First-principles data

C16H22Br6F2N2Sn (P-1) / r²SCAN+rVV10 / mean net atomic charge of N from Bader analysis -1.08 e / mean net atomic charge of H from Bader analysis 0.15 e / mean net atomic charge of Sn from Bader analysis 1.80 e / mean net atomic charge of C from Bader analysis 0.11 e / mean net atomic charge of Br from Bader analysis -0.56 e / mean net atomic charge of F from Bader analysis -0.70 e
Ru7Ca2O18 (P-1) / r²SCAN / average QTAIM atomic volume of Ca 13.3 Å³ / average QTAIM atomic volume of Ru 10.2 Å³ / average QTAIM atomic volume of O 11.8 Å³
Fe2SnBr6Cl2 (P-3) / r²SCAN+U+rVV10 / electron density-of-states effective mass 10 m_e / NC (300 K) 8.3e+20 cm⁻³ / energy offset of the next same-spin conduction band 0.06 eV / hole mass 4.3 m_e / density-of-states mass md* for holes 7.5 m_e / effective density of states in the valence band at 300 K 5.2e+20 cm⁻³
ScCuOSe (P4/nmm) / r²SCAN / elastic tensor component C11 203 GPa / elastic tensor component C12 64.2 GPa / elastic tensor component C13 59.5 GPa / elastic tensor component C33 145 GPa / elastic tensor component C44 17.3 GPa / elastic tensor component C66 58.1 GPa
LaYBC2 (I4mm) / r²SCAN / dNN(B–C) 1.47 Å / dNN(Y–C) 2.34 Å / dNN(La–C) 2.53 Å
AlMg16Sr2 (R3m) / r²SCAN / occupation n_3p per Al atom 3.6 / EF-referenced center of mass of the occupied Al 3p partial DOS -2.08 eV
RuSrN3 (P2/m) / r²SCAN / elastic tensor component C44 7.5 GPa / elastic tensor component C55 70.0 GPa / elastic tensor component C66 36.3 GPa / elastic tensor component C15 -6.9 GPa / elastic tensor component C25 -16.3 GPa / elastic tensor component C35 -15.2 GPa
NpTl3F7 (Cm) / r²SCAN shifted to the HSE06 gap / long-wavelength refractive index 1.69 / ε∞ 2.87 / optical constant n at 589 nm 1.72 / long-wavelength birefringence 0.042 / birefringence at 589 nm 0.046 / Abbe value 43
TiPaCrO6 (P-31c) / r²SCAN+U / effective mass of electrons in the (001) plane 3.0 m_e / c-axis electron effective mass 3.0 m_e
C13H8Cl2N6O2 (P-1) / r²SCAN+rVV10 / conduction-band effective mass at 3° to the b direction 6.1 m_e / electron m* at 2° relative to the a axis 14 m_e
Os2DySi2 (I4/mmm) / r²SCAN / reflectivity at 450 nm 37 % / reflectivity at 550 nm 37 % / reflectivity at 633 nm 40 % / reflectivity at 650 nm 44 %
LiLaNp2O8 (Cmmm) / r²SCAN+U / occupation n_5d per La atom 1.0 / occupied La 5d band center relative to the valence band maximum -2.96 eV / occupation n_4f per La atom 0.2 / occupied La 4f band center relative to the valence band maximum -1.89 eV / occupation n_6d per Np atom 1.6 / occupied Np 6d band center relative to the valence band maximum -3.30 eV
Cu6AuSi2 (C2/m) / r²SCAN / calculated band-gap energy 0.00 eV
Cu2LaRbF8 (I422) / r²SCAN+U / formation energy relative to the convex hull 47 meV/atom / ρ 4.49 g/cm^3
FeSrO2I (C2/m) / r²SCAN+U / electron effective mass along a 14 m_e / electron mass parallel to the b-axis 16 m_e
CsErS2 (P63/mmc) / r²SCAN+rVV10 / K/μ 1.66 / longitudinal sound velocity 4.05 km/s / sound velocity vT (shear mode) 2.34 km/s / vm 2.60 km/s / ΘD 255 K / theoretical minimum κL 0.53 W m⁻¹ K⁻¹
CaRhBi2 (P4/nmm) / r²SCAN+rVV10 (remark: metallic, and in good metals electrons carry most of the heat) / K/μ 2.02 / longitudinal sound velocity 3.11 km/s / sound velocity vT (shear mode) 1.70 km/s / vm 1.89 km/s / ΘD 192 K / theoretical minimum κL 0.42 W m⁻¹ K⁻¹
PdCoSr2O6 (P-1) / r²SCAN+U / average QTAIM atomic volume of Sr 16.0 Å³ / average QTAIM atomic volume of Co 6.9 Å³ / average QTAIM atomic volume of Pd 10.7 Å³ / average QTAIM atomic volume of O 12.3 Å³
La4Si3 (I-43d) / r²SCAN / occupation n_5d per La atom 2.0 / EF-referenced center of mass of the occupied La 5d partial DOS -1.91 eV / occupation n_4f per La atom 0.1 / EF-referenced center of mass of the occupied La 4f partial DOS -1.12 eV / occupation n_3p per Si atom 3.0 / EF-referenced center of mass of the occupied Si 3p partial DOS -1.41 eV
Tl3OBr (P63/mmc) / r²SCAN+rVV10 / occupation n_4p per Br atom 5.3 / occupied Br 4p band center relative to the valence band maximum -2.48 eV
Cu5O12P2 (P21/c) / r²SCAN / formation enthalpy -1.20 eV atom⁻¹
Pd4Sr5 (C2/m) / r²SCAN / net magnetization 0.013 T / P(EF) -33 %
Ga3Pt4CaBa2 (P-4m2) / r²SCAN / mean net atomic charge of Ba from Bader analysis 1.29 e / mean net atomic charge of Ca from Bader analysis 1.32 e / mean net atomic charge of Pt from Bader analysis -1.22 e / mean net atomic charge of Ga from Bader analysis 0.33 e
Au6AgPd (Amm2) / r²SCAN / plasma energy 7.17 eV / √⟨v_F²⟩ 10.5 ×10⁵ m/s / interconnect figure of merit ρλ 10.5 ×10⁻¹⁶ Ω m² / smallest principal plasma frequency 7.13 eV / maximum plasma frequency 7.24 eV / electrical resistivity times electron mean free path (ρ·λ) for transport along the best axis 10.2 ×10⁻¹⁶ Ω m²